Computed values

r2SCAN+rVV10 gives amorphous In61Mg20Zn19 oxide (remark: a learned potential made the glass) a mass density of 6.026 g/cm3, a modulus of elasticity in tension of 111 GPa, an average coordination number of the cations of 5.13, an avg. bond length of 2.106 Å and a ΔEf of -1.92 eV per atom.